Calculated properties

Within HSE06 ΔSCF on r²SCAN+rVV10 geometries, a surface Ge atom (bonded to H and 3 Ge; 0.7 Å below the adsorbate-free surface's top heavy atom) beside intact adsorbed SiH3(NiPr2) on bare Ge(100), with buckled dimers (p(2×2)) (coverage 0.78 per nm²) (remark: its lab check passed, but had no case like this; a 3p hole stands in for the 3d one) is found to have a Ge 3d5/2 binding energy (referenced to the vacuum level of the adsorbate-free surface, calibrated to one measured line) of 34.24 eV and an E_B(Ge 3d5/2) − E_B(substrate Ge 3d5/2) of 0.42 eV.